First-principles data

According to ωB97M-V//ωB97X-D3(BJ), gaseous IrMe (name: methyliridium) (remark: not checked against measurements) has a vertical ionization energy of 8.32 eV, a first adiabatic ionization energy of 8.30 eV, an EA (vertical) of 0.91 eV, an electron affinity (adiabatic) of 0.97 eV and a vertical detachment energy (VDE) of the anion of 0.96 eV.
At the B2GP-PLYP-D3(BJ)//ωB97X-D3(BJ) level, the dipolar dissociation (DD) channel e⁻ + HfCl₂Br₂ → Cl⁻ + [HfClBr₂]⁺ + e⁻ (gas phase) (remark: not checked against measurements) shows an E_th (thermochemical, 0 K) of 9.34 eV.
At the CCSD(T)//PBE0-D3(BJ) level, the gas-phase reaction GaMe2(NHEt) → GaMe2(NH2) + C2H4 (remark: not checked against measurements; a lower saddle may have been missed) shows an enthalpy of activation, ΔH‡, at T = 298 K for one step of 291.1 kJ mol⁻¹.
At the ωB97M-V//r2SCAN+rVV10 level, the reaction N-H* + SiMe3(NMe2) → N-SiMe3* + HNMe2 (first ligand exchange) on AlN(10-10), outermost Al atoms each bonded to one NH₂, outermost N atoms each bonded to one H (in-plane supercell area 0.93 nm²) (remark: not checked against measurements) shows an E_ads of the unreacted molecule (negative = bound) of -0.63 eV, a reaction energy from separated reactants to separated products of -0.28 eV, a reaction energy to the adsorbed product state, referenced to the separated reactants, before desorption of -0.71 eV and a desorption energy of the gas-phase product of 0.43 eV.
According to LDA on r2SCAN+rVV10 geometries, an unsupported (001) nanosheet of 6 cation layers taken from the θ polymorph of Al₂O₃ (C2/m) (indexing cell: 11.8 × 2.9 × 5.6 Å, adsorbates: none) (remark: not checked against measurements; it may have no barrier to the lower form; only metastable) has a surface energy (mean of both faces) of 2.64 J m-2, an energy relative to the bulk α (corundum, R-3c) phase of 597.1 meV per cation and a size of the vacuum-level shift from one face to the other of 0.00 eV.
At the transition-state theory on optB88-vdW//r2SCAN+rVV10 level, the reaction MoOF4 → MoF4* + O* at a full inhibitor layer of aniline (bound by aniline → C6H6N* + ½ H2; 2.6 per nm²) on clean (110) surface of molybdenum (in-plane cell area 1.54 nm², pressure of the gas 10 Pa) (remark: not checked against measurements; an unconfirmed saddle; each molecule is taken to wait as the bound ion; its electronic state is in doubt; the adsorbed precursor is ionized, so this holds only at about one per cell; with estimated vibrations) shows a log10 of the surface reaction rate constant relative to the adsorbed state, k in s⁻¹, T = 400 °C of 2.5.
At the DD-r2SCAN level, Sb on N's site in beta-Si3N4 (P63/m) (in its lowest form at each charge) (remark: its two charges lie on unlike sites or axes; not checked against measurements) shows a charge-state transition level (2+/0) referenced to the VBM of 2.44 eV, a pressure coefficient of the (+2/0) transition level relative to the valence band maximum of -14 meV/GPa and a linear pressure coefficient of E_CBM − ε(+2/0) of 28 meV/GPa.
According to HSE06, a Si dangling bond (backed by three Si, a centre of the Pb family) near the interface of Si₄O₅N₂ on (001) silicon (0.9 Å into the Si from interface 1, total charge 0, reaction: Si• + H2 → Si-H + H) (remark: one path at one site in one model; the released atom ends up bonded, not free; this method missed its lab check) has a ΔE_TS vs. DB⁰ + H₂(g) of 0.97 eV, an E_FS − E(DB⁰) − E(H₂, gas) of 0.62 eV and a reaction energy from isolated reactants to isolated products of 1.34 eV.
According to PBEsol with a finer k-mesh on r2SCAN+rVV10 geometries, a shorted capacitor of polar (Pca21) HfO2 (001) between V-ended VN(111) electrodes (8 cation planes thick, rock-salt VN strained to fit the film, abrupt single-domain model, polarization counted from cubic fluorite) (remark: the same calculation in HSE06 missed its lab check) has an n-type Schottky barrier with polarisation pointing away from the interface of 1.30 eV, an electron Schottky barrier height with polarization pointing toward the interface of 1.61 eV, a p-type Schottky barrier with polarisation pointing away from the interface of 3.11 eV and a hole Schottky barrier height with polarization pointing toward the interface of 2.80 eV.
At the r²SCAN level, wurtzite Ga0.75Sc0.25N with Al on 25% of the cation sites (stress-free, one quasi-random Ga24Sc12Al12N48 cell) (remark: not checked against measurements) shows a static relative permittivity ε_r normal to c at constant strain of 9.98 and an ε_33^S (static) of 12.41.
At the r2SCAN+rVV10//rev-vdW-DF2 level, BO adsorbed on Si-terminated CoSi2(111) (remark: the same calculation in rev-vdW-DF2 missed its lab check) shows a formation energy referenced to gas-phase BH₃, H₂O and H₂ of -1.84 eV.
According to HSE06, the (N_O + Si_Ga) complex in IGZO (InGaZnO₄) (P2/m, no. 10) (cations ordered, energetically most favourable configuration at each charge) (remark: the supercell may bias an open shell's anisotropy; not checked against measurements) has a CTL (+1/0) referenced to the valence band edge, cell volume changed hydrostatically by -1.5% of 1.497 eV, a CTL (+1/0) referenced to the valence band edge, cell volume changed hydrostatically by +1.5% of 1.582 eV, a (+1/0) charge transition level above the VBM at -2% biaxial strain in the (001) plane of 1.634 eV, a (+1/0) charge transition level above the VBM at +2% biaxial strain in the (001) plane of 1.422 eV, an ε(+1/0) − E_VBM under [100] uniaxial stress at -1% strain of 1.556 eV and an ε(+1/0) − E_VBM under [100] uniaxial stress at +1% strain of 1.517 eV.